{"compound": "CrB-type YSi", "method": "r2SCAN+D4", "enthalpy of formation [eV atom⁻¹]": -0.92, "expt.": "formation enthalpy = -135 kJ/mol (298 K)"}
{"compound": "SrBi2O6", "space_group": "P-31m", "method": "PBE", "enthalpy of formation [eV atom⁻¹]": -1.35}
{"compound": "Sr2Bi2O5", "space_group": "Pnma", "method": "LDA", "enthalpy of formation [eV atom⁻¹]": -2.23}
{"compound": "chalcopyrite ZnSiP2", "space_group": "I-42d", "method": "PBE0", "enthalpy of formation [eV atom⁻¹]": -0.40, "expt.": "formation enthalpy = -123.9 kJ/mol, or -0.321 eV/atom"}